DFT results

Calculations on cyclo[C(CH₂CH₃)(O)CHCHCHCH]_ad + O_ad → cyclo[C(CH₂CH₃)(O)CHCCHCH]_ad + OH_ad on the (211) surface of Ir with harmonic transition-state theory on RPBE//rev-vdW-DF2 yield a log10 of the forward rate coefficient in s⁻¹ per surface site at 200 °C, for unit coverages of the reactants of -10.5, a log10 of the forward rate coefficient in s⁻¹ per surface site at 300 °C, for unit coverages of the reactants of -6.5, a log10 of the forward rate coefficient in s⁻¹ per surface site at 400 °C, for unit coverages of the reactants of -3.6 and a lg(k_rev/s⁻¹) at 300 °C, site-normalised, unit coverages of -0.2.
Calculations on the reaction CNH* → NH* + C* on Ru(0001) with harmonic transition-state theory on optB88-vdW//rev-vdW-DF2 (remark: the same calculation in rev-vdW-DF2 missed its lab check on barriers) yield a decadic logarithm of the forward rate coefficient in s⁻¹ at 200 °C of 2.4, a decadic logarithm of the forward rate coefficient in s⁻¹ at 300 °C of 4.2, a decadic logarithm of the forward rate coefficient in s⁻¹ at 400 °C of 5.5 and a lg(k_rev/s⁻¹) at 300 °C, site-normalised, unit coverages of -3.6.
With harmonic transition-state theory on RPBE//rev-vdW-DF2, we obtain for the reaction MoCpN* → MoN* + (Cp)* on Mo(111) (remark: DFT didn't follow the whole path) a decadic logarithm of the forward rate coefficient in s⁻¹ at 200 °C of 1.6, a decadic logarithm of the forward rate coefficient in s⁻¹ at 300 °C of 3.6, a decadic logarithm of the forward rate coefficient in s⁻¹ at 400 °C of 5.0 and a lg(k_rev/s⁻¹) at 300 °C, site-normalised, unit coverages of 7.8.
With harmonic transition-state theory on optB88-vdW//rev-vdW-DF2, we obtain for the reaction CH3CHCH2* → CH3CHCH* + H* on Si-terminated hexagonal MoSi2(10-11) (remark: the same calculation in rev-vdW-DF2 missed its lab check on barriers) a decadic logarithm of the forward rate coefficient in s⁻¹ at 200 °C of 5.7, a decadic logarithm of the forward rate coefficient in s⁻¹ at 300 °C of 6.9, a decadic logarithm of the forward rate coefficient in s⁻¹ at 400 °C of 7.8, a lg(k_rev/s⁻¹) at 300 °C, site-normalised, unit coverages of 6.7 and a log10 of the reaction probability per gas-surface collision at 300 °C of -0.1.
Calculations on the reaction Rh(CH2CHCHCH2)(Cp)* + O* → Rh(Cp)* + CH2CHCHCH2O* on Rh(211) with harmonic transition-state theory on rev-vdW-DF2 (remark: this method missed its lab check on barriers; the path may rise further; a much lower path may exist; only an estimate, as no saddle converged) yield a log10 of the forward rate coefficient in s⁻¹ per surface site at 200 °C, for unit coverages of the reactants of -7.4, a log10 of the forward rate coefficient in s⁻¹ per surface site at 300 °C, for unit coverages of the reactants of -3.9, a log10 of the forward rate coefficient in s⁻¹ per surface site at 400 °C, for unit coverages of the reactants of -1.5 and a lg(k_rev/s⁻¹) at 300 °C, site-normalised, unit coverages of -7.6.
With harmonic transition-state theory on rev-vdW-DF2, we obtain for the reaction CH2NH2* → CHNH2* + H* on Al-terminated θ-CuAl2(001) (remark: this method missed its lab check on barriers) a decadic logarithm of the forward rate coefficient in s⁻¹ at 200 °C of -0.9, a decadic logarithm of the forward rate coefficient in s⁻¹ at 300 °C of 1.6, a decadic logarithm of the forward rate coefficient in s⁻¹ at 400 °C of 3.3 and a lg(k_rev/s⁻¹) at 300 °C, site-normalised, unit coverages of 0.0.
Calculations on SiHOH(a) → SiOH(a) + H(a) on the (110) face of CsCl-prototype RuSi terminated by both Ru and Si with harmonic transition-state theory on rev-vdW-DF2 (remark: this method missed its lab check on barriers) yield a decadic logarithm of the forward rate coefficient in s⁻¹ at 200 °C of 6.8, a decadic logarithm of the forward rate coefficient in s⁻¹ at 300 °C of 7.9, a decadic logarithm of the forward rate coefficient in s⁻¹ at 400 °C of 8.7 and a lg(k_rev/s⁻¹) at 300 °C, site-normalised, unit coverages of 6.8.
With harmonic transition-state theory on rev-vdW-DF2, we obtain for the reaction Si(CH3)(OC(CH3)(CHC(CH3)(O)))* → acac* + SiCH3* on Co(0001) (acac: acetylacetonate) (remark: this method missed its lab check on barriers) a decadic logarithm of the forward rate coefficient in s⁻¹ at 200 °C of 6.3, a decadic logarithm of the forward rate coefficient in s⁻¹ at 300 °C of 7.4, a decadic logarithm of the forward rate coefficient in s⁻¹ at 400 °C of 8.2 and a lg(k_rev/s⁻¹) at 300 °C, site-normalised, unit coverages of 8.7.
With harmonic transition-state theory on optB88-vdW//rev-vdW-DF2, we obtain for the step SiI(ad) + H(ad) → HI(ad) + Si(ad) on the Ni termination of δ-Ni₂Si(100) in the b < a < c cell setting (remark: the same calculation in rev-vdW-DF2 missed its lab check on barriers; a bond is so stretched that an adsorbate may be little more than its pieces; a lower path, on which other bonds change too, may exist) a log10 of the forward rate coefficient in s⁻¹ per surface site at 200 °C, for unit coverages of the reactants of 0.5, a log10 of the forward rate coefficient in s⁻¹ per surface site at 300 °C, for unit coverages of the reactants of 2.6 and a log10 of the forward rate coefficient in s⁻¹ per surface site at 400 °C, for unit coverages of the reactants of 4.1.
With harmonic transition-state theory on r2SCAN+rVV10//rev-vdW-DF2, we obtain for Al(N(CH₃)₂)Cl₂* → AlCl₂* + N(CH₃)₂* on NiAl(110) (mixed Al/Ni termination) (remark: the same calculation in rev-vdW-DF2 missed its lab check on barriers) a decadic logarithm of the forward rate coefficient in s⁻¹ at 200 °C of 3.0, a decadic logarithm of the forward rate coefficient in s⁻¹ at 300 °C of 4.9, a decadic logarithm of the forward rate coefficient in s⁻¹ at 400 °C of 6.2, a lg(k_rev/s⁻¹) at 300 °C, site-normalised, unit coverages of 10.9 and a log10 of the reaction probability per gas-surface collision at 300 °C of 0.0.
With harmonic transition-state theory on optB88-vdW//rev-vdW-DF2, we obtain for the reaction Co(CH2CHCH2)(CO)3* → Co(CO)3* + CH2CHCH2* on Al/Co-terminated CoAl(110) (remark: the same calculation in rev-vdW-DF2 missed its lab check on barriers; the program warned about an electronic state) a decadic logarithm of the forward rate coefficient in s⁻¹ at 200 °C of 9.1, a decadic logarithm of the forward rate coefficient in s⁻¹ at 300 °C of 9.9, a decadic logarithm of the forward rate coefficient in s⁻¹ at 400 °C of 10.5, a lg(k_rev/s⁻¹) at 300 °C, site-normalised, unit coverages of -15.9 and a log10 of the reaction probability per gas-surface collision at 300 °C of -3.1.
With harmonic transition-state theory on rev-vdW-DF2, we obtain for Al(C₂H₅)₂I* → Al(C₂H₅)₂* + I* on the Al-terminated Al₃Ti(110) surface (remark: this method missed its lab check on barriers) a decadic logarithm of the forward rate coefficient in s⁻¹ at 200 °C of 11.6, a decadic logarithm of the forward rate coefficient in s⁻¹ at 300 °C of 11.7, a decadic logarithm of the forward rate coefficient in s⁻¹ at 400 °C of 11.7, a lg(k_rev/s⁻¹) at 300 °C, site-normalised, unit coverages of 9.9 and a log10 of the reaction probability per gas-surface collision at 300 °C of 0.0.